Calculated properties

Crystal; Space group; Case; Method; Remark; Result
LaZn₅Ga₇; C2; neutral Ga monovacancy (V_Ga) (next to 5 Ga, 2 La and 5 Zn), 26-atom cell; r²SCAN; -; D(E) averaged from about 0.4 eV below to about 0.4 eV above EF 0.323 states/eV per atom
AlIn₂GaSe₂S₂; Cm; -; SCAN+rVV10; -; cell volume per atom 24.3 Å3/atom
Pd₇InBi₂Te₂; I4/mmm; neutral In on the Te site (In_Te), 24-atom cell; r²SCAN+SOC; -; D(E) averaged from about 0.4 eV below to about 0.4 eV above EF 0.382 states/eV per atom
Mn₂Fe₅Ni₃; P2/m; -; r²SCAN; -; "D(E) averaged from about 0.4 eV below to about 0.4 eV above EF 0.655 states/eV per atom; spin polarisation in the vicinity of the Fermi level -53.24 %; maximum spin magnetic moment on a single atom 3.502 Bohr magnetons"
GaS; R-3m; Ti substituting for Ga, 25% Ti; PBEsol+SOC; doubtful: the moment doesn't fit the electron count, so bands are partly filled on this k-mesh; "total magnetization of the cell 0.535 Bohr magnetons; maximum spin magnetic moment on a single atom 0.312 Bohr magnetons; largest absolute orbital contribution to an atom's magnetic moment 0.002 Bohr magnetons"
AgHg₂InS₄; Cm; (010) surface plane, 4.1 Å film; HSE; -; computed band-gap energy 2.81 eV
La₂ScTiO₆; P2₁/c; (010) surface plane, 5.7 Å film; r²SCAN; -; EA 2.02 eV
K₂TeBr₄I₂; C2/m; -; r²SCAN; -; computed band-gap energy 2.02 eV
Pt2PdAl; P4/mbm; neutral Pd vacancy, 32-atom cell; GGA-PBEsol; -; D(E) averaged from about 0.4 eV below to about 0.4 eV above EF 0.588 states/eV per atom
TaV2W3; P4/mmm; (101) surface, 11.8 Å film; HSE; -; D(E) averaged from about 0.2 eV below to about 0.2 eV above EF 0.575 states/eV per atom
In₂Ga₄P₃As₃; P1; neutral As on the In site (As_In) (next to 2 As and 2 P), 24-atom cell; r²SCANh; -; "computed maximum bandgap in the neighbourhood of the Fermi energy 0.446 eV; computed energy separation between the highest filled and lowest empty states 0.446 eV"
MoCuAl₄; P4/mmm; substitutional W on the Mo site (W_Mo), 1 in 4; optB88-vdW; doubtful: it includes the strain energy of another functional's geometry; substitutional energy 0.47 eV
CdZn₅S₅Se; Cm; neutral S interstitial (Sᵢ), 36-atom cell, from the pure elements; r²SCAN+D4; -; ΔEf 1.71 eV
NaAg3ZrS4; P-43m; -; GAM; -; total (electronic + ionic) dielectric constant 8.6
chalcopyrite MgSiP₂; -; substitutional Au on the Mg site (Au_Mg), 1 in 16; r²SCAN+D3(BJ); -; "total magnetization of the cell 1 Bohr magnetons; maximum spin magnetic moment on a single atom 0.169 Bohr magnetons"
MoRhPt; I4mm; (110) surface plane, 3.9 Å film; GGA-PBEsol; -; surface energy σ 2.82 J m⁻²
CaPt₃B; P4mm; substitutional O on the B site (O_B), 1 in 8; r²SCAN; doubtful: a label or description may not fit the structure that was computed; avg. dopant–NN distance (5 neighbors) 2.233 Å
LaCuS₂; P3m1; (112̄0) surface plane, 8.1 Å film; HSE; -; computed band-gap energy 2.71 eV
Ag₅CuAu; P2/m; -; PET-OMat-S (machine-learned potential); -; "shear modulus (VRH average) 23.39 GPa; VRH-averaged elastic modulus E 64.95 GPa; maximum zone-centre vibrational frequency of the computational cell 176.4 cm⁻¹; E_mix (ref. Ag₅Cu₂ and Ag₅Au₂, both R3̄m) -20.83 meV/atom; Poisson's ratio from the Hill-averaged bulk and shear moduli 0.389; longitudinal wave speed cL in a polycrystal 3.390 km/s"
Al₂Se₅; C2/m; 2D sheet, 1 layer; PET-OMAD-S+D3(BJ) (machine-learned potential); -; energy of cleavage 0.50 J m⁻²
LaPt; Fm3̄m; (110) surface plane, 8.4 Å film; r²SCAN; -; work function Φ 3.23 eV
La₆Ag₅Al; Cmmm; (010) surface plane, 8.0 Å film; PET-MAD-S 1.6 (machine-learned potential); -; surface energy σ 0.79 J m⁻²
TiAl3-type Pd₃In; I4/mmm; substitutional Bi on the Pd site (Bi_Pd) (site 2 of 2), 1 in 24; r²SCAN; doubtful; substitutional energy 1.27 eV
TaIrCoAl; R3m; neutral Co on the Ir site (Co_Ir), 32-atom cell, from the pure elements; rev-vdW-DF2; doubtful: it includes the strain energy of another functional's geometry; ΔEf 0.57 eV